W(110), with half a layer of O in threefold hollows (2×1), butanethiol adsorbed, 1.13 nm² cell; rev-vdW-DF2//r²SCAN+rVV10 (remark: not checked against measurements); adsorption energy for molecular (undissociated) adsorption, negative if favourable: -1.23 eV
SiF₂I₂ adsorbed on RhSi(011) (MnP type, b < a < c setting) with Si termination; optB88-vdW//rev-vdW-DF2 (remark: the same calculation in rev-vdW-DF2 missed its lab check); surface binding energy of the adsorbate, Eb (negative if bound): -0.77 eV; energy of formation from HF(g), SiH₄(g), HI(g) and H₂(g): -4.66 eV
gas-phase reaction B(NEt2)3 → BH(NEt2)2 + EtN=CHMe; transition-state theory on ωB97M(2)//PBE0-D3(BJ) (remark: not checked against measurements); decadic logarithm of k∞ in s⁻¹ at a temperature of 200 °C: -17.3; decadic logarithm of k∞ in s⁻¹ at a temperature of 300 °C: -11.8; decadic logarithm of k∞ in s⁻¹ at a temperature of 400 °C: -7.8
interstitial fluorine just below the silicon-terminated (111) surface of CoSi₂, weakest-bound of 5 F_ads per cell (10.1 nm⁻²) taken to its lowest-energy site with depth between 2.58 and 5.16 Å, the rest remaining F_ads; rev-vdW-DF2 (remark: this method missed its lab check on pure metals; the thin clean slab is slightly more stable with its upper planes slid); energy relative to adsorbed F: 3.46 eV
amorphous InGaZnO4 of low density (5.53 g/cm³), Ga atom (bonded to 4 O; 3.93 Å from the defect) at interstitial H (charge -1; as H on metal; nearest metals Zn at 1.7 Å, Zn at 1.7 Å, Ga at 3.3 Å, Zn at 3.5 Å and In at 3.7 Å); LAK on r²SCAN geometries (remark: such values missed their lab check; a learned potential made the glass; usually not the lowest form at this charge); C_Q(⁷¹Ga): 19.3 MHz
beta-Si3N4 [P63/m], Nb on Si's site, net spin 1 μB at charge 0 and 2 μB at charge -1; DD-r²SCAN (remark: from an extrapolated curve; such barriers missed their lab check, and real ones can be far lower); classical barrier to electron trapping by the defect in charge state 0, from configuration-coordinate curves: 0.96 eV
gaseous IrOF⁺, cation of: fluorooxoiridium; ωB97M-V//ωB97X-D3(BJ); spin multiplicity of the ground state: 2
a 5-layer stack of MoS2 in AbA CaC AcA CaC AbA stacking, sites lettered from the bottom, anions in capitals; LDA (remark: not checked against measurements; the LDA lacks long-range dispersion); areal binding energy per interlayer interface: 12.72 meV Å⁻²
In-Ga-Zn oxide (amorphous, 10:1:1 metal atomic ratio), H atom (of a hydroxyl; nearest O at 0.970 and 2.33 Å; its O has Ga at 2.00 Å (which has 6 O), In at 2.17 Å (4 O)) at interstitial H (charge -1; as a hydroxyl; nearest metals In at 2.6 Å, Ga at 2.6 Å, Ga at 2.8 Å, In at 2.8 Å and In at 3.1 Å); HSE06 on r²SCAN geometries (remark: such values missed their lab check, which had only other elements; a learned potential made the glass; it may ionize in a larger cell; metals trap two of the electrons, and in HSE06 such forms are almost never as stable as charge +1; includes a lasting rearrangement of the glass); ²H QCC (C_Q): 0.289 MHz; asymmetry parameter η of the electric field gradient tensor: 0.06
gas-phase reaction Al(N(CH3)2)2Cl → AlH(N(CH3)2)Cl + CH3NCH2; transition-state theory on ωB97M(2)//PBE0-D3(BJ) with Lindemann falloff (remark: the same calculation in ωB97M-V missed its lab check on main-group rates); log₁₀ of the unimolecular rate constant k_uni (s⁻¹) at 300 °C in 100 Pa of N₂: -3.1
perovskite BaZrO3 with 4 Ca for Ba in 8 formula units, one quasi-random cell, stress-free, space group Pm, pseudocubic axes a ≤ b ≤ c; r²SCAN+rVV10 (remark: not checked against measurements; the perovskite cell's tilts and polarity may come from its cation order; the cell is polar, so this may be a frozen ferroelectric's response; includes local shifts around the defects); polarization P from ionic displacements and formal charges: 7.1 μC cm⁻²
the gas-phase oxidative addition Rh(acac)(CO) + H2O → RhH(acac)(OH)(CO), acac: acetylacetonate; ωB97X-D3(BJ); Hirshfeld stockholder charge of the first reactant's rhodium atom: 0.26 e; separation between the O and H atoms of the second reactant's reacting bond: 0.96 Å; Mayer bond order in reactant 2 of the O–H bond involved in the reaction: 1.00; Hirshfeld partial charge on the O atom of the second reactant: -0.33 e